Calculated properties

Ru5 Si1 Ti4 (space group No. 123), neutral silicon antisite on the ruthenium site (site 3 of 3), 40-atom supercell by rVV10 -> density of states within about 0.4 eV of the Fermi level 0.399 states/eV per atom
Ga1 Rh1 Zn2 (space group No. 123), neutral missing zinc atom, 32-atom supercell by r2SCAN+rVV10 -> density of states within about 0.4 eV of the Fermi level 0.373 states/eV per atom
Mg14MnBi (space group P-6m2), neutral Mn-on-Mg antisite (next to 1 Bi, 10 Mg and 1 Mn), 32-atom cell by DFT (PBEsol) -> density of states within about 0.4 eV of the Fermi level 0.508 states/eV per atom, spin polarisation near the Fermi level -22.76 %, net spin moment of the cell 10.32 μB, largest spin moment on one atom 3.802 μB
L12 TiRh3, substitutional tungsten on the titanium site, on 1 of 8 sublattice sites by HSEsol -> density of states within about 0.4 eV of the Fermi level 0.477 states/eV per atom
Ga2 Ge3 N8 Zn3 (space group No. 35), substitutional indium on the gallium site (site 1 of 2), on 1 of 4 sublattice sites by hybrid DFT (HSE06) -> density of states within about 0.4 eV of the Fermi level 0.014 states/eV per atom
Ta8Ge5 (space group R-3m), Sn substituting for Ge (12-fold site), 1 in 10 by BEEF-vdW -> density of states within about 0.4 eV of the Fermi level 0.607 states/eV per atom
Pt3 Ru4 (space group No. 139), neutral ruthenium antisite on the platinum site (next to 8 Pt and 4 Ru), 35-atom supercell by BEEF-vdW -> density of states within about 0.4 eV of the Fermi level 0.971 states/eV per atom
Mg4Rh2Ag3 (space group P-3m1), neutral Rh vacancy, 36-atom cell by DFT (PBEsol) -> density of states within about 0.4 eV of the Fermi level 0.337 states/eV per atom
Al2 Bi5 Ga4 P1 (space group No. 146) by DFT (PBEsol) -> density of states within about 0.4 eV of the Fermi level 0.104 states/eV per atom
Ca1 Ga2 Ni2 (space group No. 139) by DFT (PBEsol) -> density of states within about 0.4 eV of the Fermi level 0.600 states/eV per atom
Co1 Ga1 Zr2 (space group No. 11), substitutional molybdenum on the zirconium site (16-fold site), on 1 of 16 sublattice sites by hybrid DFT (HSE06) (remark: doubtful: the average over energy may be far from the value at the Fermi level itself, and can even change the other way) -> density of states within about 0.4 eV of the Fermi level 0.538 states/eV per atom
Al3 Pt4 Sc1 (space group No. 166) by hybrid DFT (HSE06) -> density of states within about 0.4 eV of the Fermi level 0.255 states/eV per atom
In2 Sr2 Zn1 (space group No. 12), neutral missing strontium atom (8-fold site), 30-atom supercell by r2SCAN+SOC -> density of states within about 0.4 eV of the Fermi level 0.617 states/eV per atom
Al3 Cu1 Hf3 Ir2 (space group No. 157), substitutional gold on the iridium site, on 1 of 6 sublattice sites by DFT (r2SCAN) -> density of states within about 0.4 eV of the Fermi level 0.286 states/eV per atom
Co1 Cu3 Ti4 (space group No. 99), substitutional cadmium on the copper site (next to 2 Co, 6 Cu and 6 Ti), on 1 of 12 sublattice sites by SG4 -> density of states within about 0.4 eV of the Fermi level 0.900 states/eV per atom
Bi2 Cu2 O4 Te2 Y1 (space group No. 139) by r2SCAN+D3(BJ) -> density of states within about 0.4 eV of the Fermi level 0.161 states/eV per atom
Re1 Si1 Ta1 (space group No. 157), neutral missing silicon atom (9-fold site), 27-atom supercell by DFT (PBEsol) -> density of states within about 0.4 eV of the Fermi level 0.433 states/eV per atom
β1-Cu3Al, substitutional bismuth on the aluminum site, on 1 of 8 sublattice sites by r2SCAN+SOC -> density of states within about 0.4 eV of the Fermi level 0.269 states/eV per atom
Ag4 La1 Mg8 (space group No. 139), neutral missing magnesium atom (14-fold site), 52-atom supercell by DFT (r2SCAN) -> density of states within about 0.4 eV of the Fermi level 0.500 states/eV per atom
Ni7 Ru1 (space group No. 187) by DFT (PBEsol) -> density of states within about 0.4 eV of the Fermi level 1.702 states/eV per atom, spin polarisation near the Fermi level -34.24 %, largest spin moment on one atom 0.713 μB, energy of mixing from Ru and Ni in the P63/mmc structure 60.80 meV/atom
Mo2 Pd1 V3 (space group No. 123), neutral missing palladium atom, 24-atom supercell by DFT (PBEsol) -> density of states within about 0.4 eV of the Fermi level 0.977 states/eV per atom
Ca2RhPdSn4 (space group Amm2) by DFT (PBEsol) -> density of states within about 0.4 eV of the Fermi level 0.381 states/eV per atom
As3 P1 Sc8 Te3 (space group No. 166), neutral arsenic antisite on the tellurium site, 30-atom supercell by HSE12s -> density of states within about 0.4 eV of the Fermi level 0.422 states/eV per atom
Mg5 Ni1 (space group No. 189) by MS-B86bl -> density of states within about 0.4 eV of the Fermi level 0.430 states/eV per atom
Cu3 Ti5 (space group No. 123), substitutional niobium on the titanium site (site 2 of 3), on 1 of 20 sublattice sites by DFT (r2SCAN) -> density of states within about 0.4 eV of the Fermi level 0.871 states/eV per atom
PtNiCuAl (space group Pmmm), neutral H interstitial, 32-atom cell by SOGGA11 -> density of states within about 0.4 eV of the Fermi level 0.283 states/eV per atom
Al1 N1 Zr3 (space group No. 63) by N12 -> density of states within about 0.4 eV of the Fermi level 0.588 states/eV per atom
MnFe5Co6 (space group Immm), neutral B interstitial, 24-atom cell by r2SCAN+rVV10 -> density of states within about 0.4 eV of the Fermi level 0.368 states/eV per atom, spin polarisation near the Fermi level -21.12 %, net spin moment of the cell 56.14 μB, largest spin moment on one atom 3.140 μB
Pt2 S1 Se7 Zr2 (space group No. 156), substitutional bismuth on the selenium site (site 3 of 7), on 1 of 21 sublattice sites by rVV10 -> density of states within about 0.4 eV of the Fermi level 0.284 states/eV per atom
Na9Li6Mg (space group Pm-3m), far pair by DFT (r2SCAN) -> density of states within about 0.4 eV of the Fermi level 0.485 states/eV per atom
Co2 Fe1 W1 (space group No. 123), substitutional nickel on the iron site, on 1 of 8 sublattice sites by DFT (PBEsol) -> density of states within about 0.4 eV of the Fermi level 0.939 states/eV per atom
A15 V3Pd by mBEEF -> density of states within about 0.4 eV of the Fermi level 1.267 states/eV per atom